monoclinic ZrPd2PtSi4 (space group Pm, monoclinic) by DFT-PBEsol -> formation enthalpy -0.6 eV/atom
cubic NbCu3 (space group Pm-3m, cubic), using the NbRu3 cell parameters by DFT (LDA) (remark: doubtful) -> net spin moment 0.0 μ_B/atom
TaWS3Se (space group P3m1) by r2SCAN-L (remark: doubtful: it includes the strain energy of another functional's geometry) -> formation enthalpy -1.0 eV/atom
tetragonal NaCu2VS4 (space group P-42m, tetragonal), using the NaCu2VSe4 cell parameters by DFT-HSE06 -> calculated smallest valence-to-conduction band gap at the same k-point 2.199 eV
Lu2S3 (space group R-3m) by MGGAC -> direction-averaged hole mass mh (harmonic mean) 0.830 m_e, median of the energy distribution of optical transitions 6.767 eV
TaNbCo3Al3 (space group P4mm), +2% biaxial strain in the (001) plane by DFT-r2SCAN -> a-axis length 3.921 angstrom, unit cell dimension c 7.245 angstrom, ρ 7.925 g/cm^3, nearest-neighbor distance averaged over all atoms 2.490 angstrom, min. Ta–1NN distance 2.416 angstrom, longest center-to-vertex distance in the Ta coordination polyhedron 2.416 angstrom
orthorhombic In3AlO6 (space group Cmc21, orthorhombic) by MS0 (remark: doubtful: it includes the strain energy of another functional's geometry) -> formation enthalpy -2.0 eV/atom
KLiZn3O4 (space group Cm), +1.5% biaxial strain in the (001) plane by DFT (LDA) (remark: doubtful: the differences between the cells may be largely numerical noise or rounding) -> electron band mass 0.29 m_e
cubic CaIn3 (space group Pm-3m, cubic) by DFT-r2SCAN -> isotropic aggregate VP 3.445 km/s, shear sound speed (polycrystalline) 1.939 km/s, Debye temperature derived from elastic moduli 217.4 K
trigonal Ag4CuIn3 (space group P3m1, trigonal), under biaxial strain of -0.8% in the (11-20) plane by DFT-PBEsol -> atomic volume 18 Å^3/atom
HfTa6P4 (space group P-6m2) by MACE-MPA-0 (machine-learned potential) (remark: doubtful: the cell is unstable against strain in DFT) -> B0 222 GPa
tetragonal In4Ga2Sb3As3 (space group P-4m2, tetragonal) by SG4 -> atomic volume 29 Å^3/atom
monoclinic BaPbGa4O8 (space group Pm, monoclinic) by DFT-HSE06 -> calculated E_gap 4.7 eV
tetragonal SrAg6As2 (space group P4/mmm, tetragonal), external pressure of 3 GPa by DFT-r2SCAN -> electronic DOS in a window of about ±0.2 eV centered on the Fermi energy 0.317 states/eV per atom
monoclinic HfZr2NbTe8 (space group P2/m, monoclinic) by DFT (LDA) (remark: doubtful: it includes the strain energy of another functional's geometry) -> formation enthalpy -0.7 eV/atom
rhombohedral Ag6AsPO8 (space group R3, rhombohedral) by DFT-r2SCAN -> direction-averaged hole mass mh (harmonic mean) 2.070 m_e
1T-tantalum disulfide (space group P-3m1, trigonal) by rVV10 -> formation enthalpy -1.1 eV/atom; vs expt.: TaS2 (phase not stated): formation enthalpy = -354 kJ/mol (298.15 K)
rhombohedral Bi3SbTe6 (space group R3m, rhombohedral) by r2SCAN+rVV10 -> calculated E_gap 0.5 eV
monoclinic NiPdPt6Ge4 (space group Pm, monoclinic) by DFT-PBEsol -> atomic volume 15 Å^3/atom
orthorhombic CTe2 (carbon ditelluride) (space group Pbcn, orthorhombic) by HSE06+D3(BJ) (remark: doubtful: it includes the strain energy of another functional's geometry) -> formation enthalpy 1.3 eV/atom
monoclinic C2H6N4Se2 (space group P21/c, monoclinic) by DFT-r2SCAN -> electron band mass 3.67 m_e
tetragonal Zr3Fe2Au (space group P4/mmm, tetragonal) by BLYP -> electronic DOS in a window of about ±0.2 eV centered on the Fermi energy 0.848 states/eV per atom
monoclinic Ge2Sn7C3 (space group Cm, monoclinic) by DFT-r2SCAN -> atomic volume 22 Å^3/atom
tetragonal HfZrPt12In2 (space group I4/mmm, tetragonal), under biaxial strain of +1.5% in the (110) plane by DFT-r2SCAN -> out-of-plane strain ε⊥ for the (110) orientation -1.799 %